DFT results

## Al5AsGaP5 (P3m1), neutral antisite P on the As sublattice, 48 atoms/cell
r2SCAN meta-GGA results
average outward displacement of the defect's nearest neighbors: -0.053 angstrom
max. displacement of host atoms: 0.063 angstrom

## Au6TiY (Pmm2), neutral Y vacancy defect, 32 atoms/cell
r2SCAN meta-GGA results
average outward displacement of the defect's nearest neighbors: -0.099 angstrom
max. displacement of host atoms: 0.186 angstrom

## AsNaNiO4 (P-1), neutral As vacancy defect, 42 atoms/cell
HSE06 hybrid DFT results
average outward displacement of the defect's nearest neighbors: -0.198 angstrom
max. displacement of host atoms: 1.685 angstrom

## AlPtTh (P31m), neutral Pt vacancy defect (9-fold site), 54 atoms/cell
r2SCAN meta-GGA results
average outward displacement of the defect's nearest neighbors: -0.004 angstrom
max. displacement of host atoms: 0.071 angstrom

## Cu3MgSr3 (P21/m), neutral Sr vacancy defect (6-fold site), 28 atoms/cell
r2SCAN meta-GGA results
average outward displacement of the defect's nearest neighbors: -0.059 angstrom
max. displacement of host atoms: 0.716 angstrom

## PbSiO3 (P2/c), neutral Pb vacancy (site 3 of 3), 60-atom cell
r2SCAN meta-GGA results
average outward displacement of the defect's nearest neighbors: 0.188 angstrom
max. displacement of host atoms: 0.606 angstrom

## OSn2Sr6 (P21/c), neutral Sr vacancy defect (site 2 of 3), 36 atoms/cell
DFT (PBEsol) results
average outward displacement of the defect's nearest neighbors: 0.139 angstrom
max. displacement of host atoms: 0.820 angstrom

## NbPV (P31m), neutral Nb vacancy defect, 27 atoms/cell
r2SCAN meta-GGA results
average outward displacement of the defect's nearest neighbors: -0.033 angstrom
max. displacement of host atoms: 0.062 angstrom

## HfPt6Cu (P4/mmm), neutral Pt-on-Cu antisite, 32-atom cell
r2SCAN meta-GGA results
average outward displacement of the defect's nearest neighbors: 0.022 angstrom
max. displacement of host atoms: 0.042 angstrom

## AlCu6Mg (P-6m2), neutral antisite Mg on the Cu sublattice (site 2 of 2), 24 atoms/cell
r2SCAN meta-GGA results
average outward displacement of the defect's nearest neighbors: 0.051 angstrom
max. displacement of host atoms: 0.114 angstrom

## palladium(II) selenide (PdSe) (R3m), neutral Se vacancy defect, 30 atoms/cell
r2SCAN meta-GGA results
average outward displacement of the defect's nearest neighbors: -0.034 angstrom
max. displacement of host atoms: 0.185 angstrom

## Te3V2 (R-3c), neutral antisite vanadium on the Te sublattice, 30 atoms/cell
DFT (PBEsol) results
average outward displacement of the defect's nearest neighbors: -0.282 angstrom
max. displacement of host atoms: 0.500 angstrom